Calculated properties

Crystal	Space group	Functional	Remark	Enthalpy of mixing ΔH$_{mix}$ from the Pmm2 end members WMo$_3$Se$_8$ and WHf$_3$Se$_8$ [meV/atom]
WHf$_2$MoSe$_8$	Pmm2	SCAN	doubtful: it includes the strain energy of another functional's geometry	62.26